DFT results

Crystal  Symmetry  Functional  Theoretical min. direct gap [eV]  Mass density [g/cm^3]  Decomposition energy (negative if stable) [meV atom⁻¹]
distorted infinite-layer CaFeO2  -  hybrid DFT (HSE06)  2.91  4.14  4
BaK2MgO8P2  P-3m1  hybrid DFT (HSE06)  7.42  3.83  19